the Boltzmann equation for a metal (r2SCAN, scaled by Ziman's formula, with PBEsol's spin-orbit correction) gives ordered Hf0.5Ti0.5C (space group R-3m) a phonon contribution to the resistivity at 77 K from Ziman's formula with the r2SCAN functional and any spin-orbit coupling (SOC) correction of 0.82 μΩ·cm.

r2SCAN+DMFT at 600 K with a fixed double counting, paramagnetic, with an assumed rate for phonons predicts that HfCoSn (space group P-62m) (remark: with mostly assumed scattering) has a dc resistivity ρ at T = 600 K (DMFT) of 119 μΩ·cm and a thermopower S (DMFT, PM phase, 600 K) of 11 uV/K.

r2SCAN gives Co9ZrSc2 (space group R-3m) a net magnetization of 1.00 μB/atom.

r2SCAN predicts that a (221)-oriented ZrRb4Te4 surface (space group P42/nmc) (remark: perhaps lowered by a distortion) has an E_surf of 0.21 J/m2.

HSE06 predicts that CdK2GeTe4 (space group I-42m) has a calculated band gap of 1.13 eV.

DD-RSH-CAM gives CA2 (space group C2/c) a calculated excess of the smallest direct bandgap over the fundamental bandgap at the DD-RSH-CAM level of 0.00 eV.

HSE06 gives Ca3SbCl3 (space group Pm-3m) a calculated min. direct gap of 2.74 eV, a mass density of 2.72 g/cm³ and a signed distance to the hull of all other phases (positive above) of 62 meV per atom.

r2SCAN predicts that ordered CuAlSe0.5S1.5 (space group C2) has a mass density of 3.88 g/cm³, a signed distance to the hull of all other phases (positive above) of 5 meV per atom and a cohesive energy of 4.21 eV/atom.

r2SCAN+rVV10 predicts that Hf7CeO16 (space group P1) has a calculated band gap of 2.19 eV.

r2SCAN gives Ti4MoC5 (space group R-3m) an E_form of -0.80 eV/atom.

AMSET without the carriers' screening of phonons (r2SCAN's bands fitted to HSE06's, with spin-orbit coupling) gives ZnMg2S3 (space group Cc) an AMSET hole drift mobility at T = 600 K of 4 cm2/V·s, a maximum p-type power factor at 600 K from AMSET of 10.3 μW/(cm K²), a Seebeck coefficient calculated with AMSET at 600 K and a hole concentration of 10¹⁹ cm⁻³ of 529 uV/K, a peak p-type ZT at 600 K with an assumed lattice thermal conductivity of 0.45, a μ_h (AMSET, 600 K, second-best axis) of 3 cm2/V·s and a 1/τ_POP (holes, pure crystal, 600 K) of 291.2 per ps.

r2SCAN+U gives BaSrFe4O8 (space group P-31m) a compression modulus of 95 GPa.